Computed values

Formula	Space group	Method	Result
Li2VO2	P-3m1	r²SCAN	net magnetization 0.00 μB/atom
WTi$_{2}$B$_{6}$	C2/m	r²SCAN	volume per atom 8.5 A^3/atom
ordered GeSe$_{0.5}$S$_{0.5}$	P2$_{1}$/m	rev-vdW-DF2	density 4.78 g/cm³; decomposition energy (negative if stable) 10 meV/atom
CsAlF4	P-62m	r²SCAN	density 4.07 g/cm³; decomposition energy (negative if stable) -15 meV/atom; atomization energy per atom 4.95 eV atom⁻¹
−1%-strained Cu$_{3}$Ga/Ir/Ru(0001) at 300 °C and 10000 Pa	-	RPBE	E$_{exch}$ with layer 2 (minimum) 0.97 eV; ΔE‡(O + H) 1.09 eV
Hg$_{3}$Y$_{2}$Gd	P4/mmm	r²SCAN	E$_{f}$ -0.57 eV atom⁻¹
Pt$_{2}$GeTe	P3m1	r²SCAN	density 11.24 g/cm³; atomization energy per atom 4.68 eV atom⁻¹; electronic DOS g(E$_{F}$) 0.419 per eV per atom
GaIn$_{3}$P$_{4}$ grown cation-first on Ga$_{3}$InAs$_{4}$ that is strained by +0.8%	-	GGA-PBEsol	absolute barrier strain 0.778 %